When orthorhombic NiCoB (Ima2) is calculated with DFT-r2SCAN, the density of states within about 0.2 eV of the Fermi level is 0.737 states/eV per atom, the spin polarisation near the Fermi level is -49.31 % and the largest spin moment on one atom is 1.259 μB. When monoclinic PdPtTi2Si4 (Pm) (+2% [010] uniaxial strain, lateral dimensions fixed) is calculated with optB88-vdW, the density of states within about 0.2 eV of the Fermi level is 0.439 states/eV per atom.